Simulation summary

Compound	Case	Functional	Remark	Result
originally adsorbate-free diamond(100) with rows of non-buckled dimers in 2×1 order, with 19.8 F nm⁻² added by adsorption	removal of one surface atom as CF3(g), 1.01 nm² cell	RPBE//r²SCAN+rVV10	not checked against measurements; a rebuilt layer, which a real surface needn't reach; an upper bound; r2SCAN+rVV10's magnetism here may be an artefact; this coverage is unstable against its neighbours, or a lower structure was missed	removal energy (at the easiest site found, with any ligands taken from the surface) -0.32 eV
α-cristobalite SiO2(101) slab terminated by 4.9 single Si–OH groups per nm² of surface	etch step (*O)SiF3 + CH3F(g) → *OCH3 + SiF4(g) (CH3F breaking the last Si-O back bond; once the site has reacted with 2 HF), 1.63 nm² cell	r²SCAN+rVV10	the saddle covers only a later part of the step	Si-F distance at the transition state (a bond that the reaction forms) 1.70 Å; O-C distance at the transition state (a bond that the reaction forms) 2.28 Å; F-C distance at the transition state (a bond that the reaction breaks) 2.18 Å; Si-O distance at the transition state (a bond that the reaction breaks) 1.83 Å; lower bound on the transition state's imaginary frequency 415 cm-1
krypton–xenon neutral-atom pair in isolation	lowest electronic state found, classical scattering by the repulsive part of the potential, by centre-of-mass energy	scalar-relativistic LDA	the same calculation in r2SCAN missed its lab check on noble gases' repulsion below 80 eV	momentum-transfer cross section (at 100 eV) 5.93 Å²; momentum-transfer cross section (at 300 eV) 3.50 Å²; momentum-transfer cross section (at 1000 eV) 1.86 Å²; momentum-transfer cross section (at 3000 eV) 0.969 Å²
CHCHCCCH adsorbed on Co/Si-terminated CoSi(100) precovered with 16.2 Si per nm²	1.17 nm² cell	RPBE//rev-vdW-DF2	the same calculation in rev-vdW-DF2 missed its lab check on clean surfaces; the surface itself rearranges; the layer rearranges into a lower form than its reference; an adsorbed state may be short-lived; the layer is metastable	formation energy (against CH4(g) and H2(g)) 7.43 eV; change in adsorption energy from the clean surface (positive if weaker) -0.43 eV
*SiH2Br2 → *SiHBr2 + *H on NbSi2(10-12) (Si-terminated)	-	r²SCAN+rVV10//rev-vdW-DF2	the same calculation in rev-vdW-DF2 missed its lab check; it probably has a faster way to split	activation barrier from the adsorbed reactant 0.01 eV; energy of the transition state relative to the gas-phase reactant -1.03 eV
F_O defect in a-Ga-Zn-O (Ga/Zn = 1/1)	at an O site originally bonded to Ga at 1.80 Å, Zn at 1.85 Å, Zn at 1.96 Å, Fermi level at the conduction band minimum, against ½F2 and ½O2	r2SCAN	a learned potential made the glass; not checked against measurements; one site in one model; the ion has left its site, so it's more like an interstitial near a neutral vacancy	formation energy (charge -1) 0.18 eV
amorphous In-Ga oxide (In:Ga = 1:5)	Ga atom (bonded to 4 O; to 5 O without the defect; 2.35 Å from the defect) at an O vacancy (charge 0; the missing O was bonded to 4 Ga; nearest metals Ga at 1.3 Å, Ga at 1.6 Å, Ga at 2.3 Å, Ga at 2.3 Å and Ga at 3.4 Å)	HSE06 on r²SCAN geometries	such values missed their lab check; a learned potential made the glass; the sign means little, as η is near 1	quadrupole coupling C_Q of ⁷¹Ga -14.0 MHz
a-SiCN:H (21 at.% H, Si46N32C26H28)	reaction Si-H + H2O → Si-OH + H2 of one molecule with one Si-H bond, mean over 3 typical bonds	rev-vdW-DF2 on r²SCAN+rVV10 geometries	the same calculation in r2SCAN+rVV10 missed its lab check on reaction energies; the glass is a bond-switching model; this glass's gap and easiest reactions may be those of defects; many such bonds gave no path	reaction energy (from the free gas and the empty glass, with the by-product removed to the gas, negative if favourable) -0.78 eV
gaseous CoCp(OH2)	name: aqua(cyclopentadienyl)cobalt	binary-encounter-Bethe (BEB) theory on Hartree-Fock orbitals with an ωB97M-V threshold	not checked against measurements; Hartree-Fock's electronic state may differ from DFT's	peak total electron-impact ionization cross section 17.4 Å²; electron energy at the peak of the ionization cross section 82 eV
amorphous 3:1:1 indium-gallium-zinc oxide	In atom (with a share of the trapped electrons; neighbours O at 2.08, 2.11 and 2.14 Å; nearest metal In at 2.76 Å; 1.56 Å from the defect) at an O vacancy holding one H (charge -1; as H on metal; the missing O was bonded to 2 In and 1 Zn; nearest metals In at 1.6 Å, In at 2.1 Å, In at 2.2 Å, Zn at 2.6 Å and Zn at 3.1 Å)	r2SCAN	not checked against measurements; a learned potential made the glass; it may ionize in a larger cell; metals trap two of the electrons, and in HSE06 such forms are almost never as stable as charge +1; without the cell's charged background, about 0.2 eV higher per unit of positive charge; with the core hole its sign may differ	initial-state In 1s binding-energy shift (relative to its element's mean in the defect-free film) 0.09 eV; initial-state In 1s binding-energy shift (relative to the same atom without the defect) 0.13 eV
amorphous 1:1:2 indium-gallium-zinc oxide	O atom (bonded to 2 Ga and 1 Zn; 3.53 Å from the defect) at an O vacancy (charge 0; the missing O was bonded to 2 Ga and 1 Zn; nearest metals Ga at 1.5 Å, Ga at 1.8 Å, Ga at 3.2 Å, Zn at 3.3 Å and Zn at 3.4 Å)	r2SCAN	such values missed their lab check; a learned potential made the glass; includes a lasting rearrangement of the glass	quadrupole coupling C_Q of ¹⁷O 6.53 MHz; field-gradient asymmetry η 0.65
otherwise H-covered Si(110)	band of the bend of SiH bonded to three Si (the lower in wavenumber of 2 such; one mode per cell) at the reacting site before the step SiH3CH3(g) → SiH2CH3* + H* (at two bonded surface atoms (bare Si and bare Si)), 1.3 nm² cell	PBEsol	-	harmonic wavenumber 550 cm-1